Simulation summary

| compound | symmetry | case | lab value | functional | remark | result |
|---|---|---|---|---|---|---|
| Sr2Ir | - | (110)-oriented film, ~8 Å thick | - | PBEsol | - | DOS within ~0.2 eV of EF 0.867 states/eV per atom |
| VCoGe | Pnma | - | - | r2SCAN | - | heat of formation -0.2 eV per atom |
| SrCa2Ir | Cmcm | neutral Ir vacancy, 24-atom cell | - | r2SCAN | - | DOS within ~0.4 eV of EF 0.568 states/eV per atom |
| Ba2GeO4 | I4/mmm | sodium atom occupying a barium lattice site, 1/10 substitution | - | DD-r²SCANH | - | calculated occupied-unoccupied gap 0.000 eV; total spin moment ms of the cell 1 μ_B; largest on-site spin moment 0.070 μ_B |
| NiAu2In | - | (100) film, about 8 Å thick ({110} on the underlying tetragonal axes), with Ag for the outermost In | - | vdW-DF-C09 | - | work function φ 4.8 eV |
| ordered Hf2.5Ti0.5Rh2 | P4/mmm | - | - | PET-OMat-S (machine-learned potential) | - | modulus of rigidity (Hill average) 29.93 GPa; VRH-averaged elastic modulus E 84.34 GPa; c11 182.3 GPa; c12 174.3 GPa; c13 118.8 GPa; c33 206.6 GPa |
| PtS2O8 | C2/m | antimony atom occupying a platinum lattice site, 1/4 substitution | - | HSE06+D3(BJ) | - | calculated occupied-unoccupied gap 1.360 eV; total spin moment ms of the cell 1 μ_B; largest on-site spin moment 0.372 μ_B |
| WMo3Se7Te | Pm | - | - | HSE06 | - | calculated width of the largest electronic gap close to EF 1.311 eV; calculated occupied-unoccupied gap 1.311 eV |
| 2H-MoSe2 | - | - | band gap 1.1 eV (n-type) | HSE06+D3(BJ) | - | calculated width of the largest electronic gap close to EF 1.125 eV; calculated occupied-unoccupied gap 1.125 eV |
| NiSeO3 | Pnma | (100) face, thickness t = 11.7 Å | - | BEEF-vdW | not the ground state | largest on-site spin moment 1.603 μ_B |
| Co3Ag2Al | C2/m | (100) face, thickness t = 16.2 Å | - | SOGGA | doubtful: the cells may differ in a second way, such as a distortion that only some of them made, so their differences needn't come from the stated change | magnetic moment per atom 0.8 Bohr magnetons per atom |
| linzhiite (FeSi2) | - | - | - | HSE06 | - | DOS within ~0.2 eV of EF 0.328 states/eV per atom; average electron speed at the Fermi level 2.987 10⁵ m/s |
| TiRhCoIn | I-4m2 | Ni substituting for Co, 1 in 8 | - | r2SCAN | - | DOS within ~0.4 eV of EF 0.428 states/eV per atom; electron spin polarization in an energy window around EF 14.10 %; total spin moment ms of the cell 0.101 μ_B; largest on-site spin moment 1.546 μ_B |
| V4In2CN | P-3m1 | silicon atom occupying a carbon lattice site, 1/4 substitution | - | r2SCAN | - | lattice parameter a 3.106 Å; unit cell dimension c 13.21 Å; average of the 6 shortest interatomic distances from the doping site 2.275 Å; ΔV_atom/V_atom 5.102 % |
| BaCdBiF | P4/nmm | (100) face, thickness t = 4.6 Å | - | HISS+SOC | - | VBM depth below vacuum 3.5 eV |
| Hf2VS3Se3 | P1 | neutral Se vacancy (site 2 of 3), 36-atom cell, from the pure elements | - | HSE06+D3(BJ) | doubtful: it includes the strain energy of another functional's geometry | formation enthalpy 0.4 eV |
| MgCd2ZnSe4 | P3m1 | - | - | r²SCAN+D3(BJ) | doubtful: it includes the strain energy of another functional's geometry | heat of formation -0.9 eV per atom |
| Zr2N2Se | P63/mmc | (10-11) face, thickness t = 12.2 Å | - | r2SCAN | - | VBM depth below vacuum 5.8 eV |
| La2CoNiN | P4/mmm | neutral missing nickel atom, periodic cell with 30 atoms | - | N12 | - | DOS within ~0.4 eV of EF 0.723 states/eV per atom |
| Tl2HfBr2I4 | C2/m | - | - | PET-MAD-S 1.6 (machine-learned potential) | - | mean atomic volume 38 Å^3/atom |
| VTe5 | Cmcm | - | - | BEEF-vdW | - | DOS within ~0.4 eV of EF 0.332 states/eV per atom; largest on-site spin moment 1.229 μ_B |
| NaRhSe2 | R-3m | Co substituting for Rh, 1 in 7 | - | HSE06 | - | calculated width of the largest electronic gap close to EF 1.599 eV; calculated occupied-unoccupied gap 1.599 eV |
| C2N2H5Cl | Cmc21 | 2D slab, 1L nanosheet | - | r²SCAN+D3(BJ) | - | average electron effective mass 4.27 mₑ |
| In2Al3P2As3 | C2 | (100) surface, 9.1 Å film | - | r²SCAN+SOC | - | VBM depth below vacuum 4.8 eV |
| Mn3CuAl4 | P4/mmm | zinc atom occupying a manganese lattice site (site 2 of 2), 1/12 substitution | - | MACE-MPA-0 (machine-learned potential) | - | substitution energy 0.7 eV |
| Hf6CuTe2 | P-62m | - | - | PET-OMAD-S (machine-learned potential) | - | mean atomic volume 20 Å^3/atom |
| MnVSn2Se8 | P-1 | - | - | HSE06 | not the ground state | DOS within ~0.4 eV of EF 0.350 states/eV per atom; electron spin polarization in an energy window around EF 45.20 %; largest on-site spin moment 3.833 μ_B |
| V3Rh2 | I4/mmm | (101) face, thickness t = 8.6 Å | - | WC | doubtful: it includes the strain energy of another functional's geometry | surface energy γ 3.2 J m-2 |
| Y3Pd12In | P4/mmm | neutral palladium antisite on the yttrium site (site 1 of 2), 32 atoms per supercell, pure elements as reference | - | BEEF-vdW | doubtful: it includes the strain energy of another functional's geometry | formation enthalpy 3.2 eV |
| LaAuZnAs2 | P3m1 | neutral As-on-Zn antisite, 45-atom cell, from the pure elements | - | vdW-DF-C09 | doubtful: it includes the strain energy of another functional's geometry | formation enthalpy 1.5 eV |
| BeCu | Pm-3m | (110) face, thickness t = 3.8 Å | - | LDA | - | work function φ 5.2 eV |
| Ti6Ga2C | P-62m | Ta substituting for Ti (14-fold site), 1 in 18 | - | LDA | - | DOS within ~0.4 eV of EF 0.886 states/eV per atom |